1. 4H-SiC, Cd-on-Si substitution (Cd_Si), 4H polytype, charge 0, spin 1, on the hexagonal site of Si, about Cs symmetry, nucleus: Si with 4 C at 1.83 to 1.90 Å, 1.83 Å from the atom with the most spin, mean of 2 alike: HSE06 (remark: the isotropic part lacks core polarization) Si-29 contact hyperfine constant 11.2 MHz, anisotropic ²⁹Si hyperfine constant b (A∥ = a + 2b) 0.14 MHz